Calculated properties

Q: What does r²SCAN give for orthorhombic Mn2PtN in Pmmn?
A: The DOS at EF is 0.30 per eV per atom.

Q: What does r²SCAN give for Mg2Ir5CuB2 in P4/mbm?
A: The mean net atomic charge of Mg from Bader analysis is 1.66 e, the mean net atomic charge of Ir from Bader analysis is -0.78 e, the mean net atomic charge of Cu from Bader analysis is 0.20 e and the mean net atomic charge of B from Bader analysis is 0.18 e.

Task: estimate the r²SCAN result for YNiZn2 in Cmcm.
Answer: formation enthalpy -0.39 eV per atom

Q: What does r2SCAN+rVV10 give for triclinic C32H26CuN8O10 in P-1?
A: The average volume per atom is 9.8 Å^3/atom.

Task: estimate the HSE result for tetragonal AgAl5Te8 in P-42m.
Answer: computed band gap 1.65 eV

Task: estimate the r²SCAN result for LaYB12 in Fm-3m.
Answer: CIE 1976 lightness 50, a* -12, b* coordinate in CIELAB colour space -16 and CIE 1976 a,b chroma 20

Q: What does r²SCAN give for tetragonal LaAu2GaGe in P4/nmm?
A: The mean imaginary dielectric constant ε₂ due to interband transitions at wavelengths of 800 to 2500 nm is 26.

Q: What does r²SCAN give for orthorhombic YSc4Se5 in Immm?
A: The CIE 1976 lightness is 71, the a* is 8, the b* coordinate in CIELAB colour space is 54 and the CIE 1976 a,b chroma is 55.

Task: estimate the r2SCAN+rVV10 result for C10H14MgN4O8 in P-1.
Answer: incompressibility 21 GPa

Q: What does r²SCAN give for rhombohedral RbNa2SbF6 in R3?
A: The valence-band separation Ev1 − Ev2 is 1.92 eV.

Task: estimate the r²SCAN result for tetragonal LaRu2In2B in P4/mmm.
Answer: DOS at EF 0.31 per eV per atom

Task: estimate the r²SCAN result for monoclinic Pd6Au2In in C2/m.
Answer: dNN(Pd–Au) 2.75 Å, shortest Pd–Pd distance 2.75 Å and dNN(Pd–In) 2.78 Å

Task: estimate the r2SCAN+U result for orthorhombic Sr2UO4 in Pbam.
Answer: Vzz(Sr) -4.72 ×10²¹ V/m², asymmetry parameter of the electric field gradient at Sr 0.44, Sr NQCC (absolute value) 34.8 MHz and highest Sr NQR frequency 5.71 MHz

Task: estimate the r2SCAN shifted to the HSE06 gap+SOC result for monoclinic Sr4Bi6Se13 in P2_1/m.
Answer: refractive index n along [010] at λ = 589 nm 4.18, principal refractive index at 589 nm (14° from a) 3.82 and principal refractive index at 589 nm (axis inclined 13° to c) 3.94

Task: estimate the r²SCAN result for rhombohedral NbNi4Al3 in R-3m.
Answer: dNN(Ni–Al) 2.47 Å and dNN(Nb–Ni) 2.56 Å

Q: What does r2SCAN+rVV10 give for tetragonal K2LiSbS4 in I-42m?
A: The hole effective mass in the ab plane is 1.7 m_0 and the c-axis hole mass mh,c is 3.6 m_0.

Q: What does r²SCAN give for rhombohedral Pt2AuZn in R-3m?
A: The CIE 1976 lightness is 82, the a* is 2, the b* coordinate in CIELAB colour space is 11 and the CIE 1976 a,b chroma is 11.

Q: What does r²SCAN give for tetragonal Ca2Rh5ZnSi2 in P4/mbm?
A: The mean net atomic charge of Ca from Bader analysis is 1.34 e, the mean net atomic charge of Rh from Bader analysis is -0.92 e, the mean net atomic charge of Zn from Bader analysis is 0.26 e and the mean net atomic charge of Si from Bader analysis is 0.82 e.

Task: estimate the r²SCAN result for Sr2Pd3Cu in R-3m.
Answer: Sr 4d projected DOS at the Fermi level (states/eV per Sr atom) 0.37, Pd 4d projected DOS at the Fermi level (states/eV per Pd atom) 0.17 and Cu 3d projected DOS at the Fermi level (states/eV per Cu atom) 0.10

Q: What does r²SCAN give for orthorhombic NbPdP in Pnma?
A: The Nb 4d electron count per atom (filled states) is 4.4, the normalized first moment of the occupied Nb 4d projected density of states about EF is -2.98 eV, the Pd 4d electron count per atom (filled states) is 9.0, the normalized first moment of the occupied Pd 4d projected density of states about EF is -4.45 eV, the P 3p electron count per atom (filled states) is 3.6 and the normalized first moment of the occupied P 3p projected density of states about EF is -5.39 eV.

Task: estimate the r²SCAN result for monoclinic LaThNi2 in P2_1/m.
Answer: average Bader volume of La 23.9 Å3, average Bader volume of Th 24.4 Å3 and average Bader volume of Ni 20.3 Å3

Task: estimate the r²SCAN result for trigonal Na2PdC2 in P-3m1.
Answer: valence-band separation Ev1 − Ev2 0.00 eV

Task: estimate the HSE result for orthorhombic NaCuSe2 in Pnnm.
Answer: computed band gap 0.93 eV

Task: estimate the r²SCAN result for hexagonal Nb4ZnC2S in P-6m2.
Answer: average volume per atom 14.1 Å^3/atom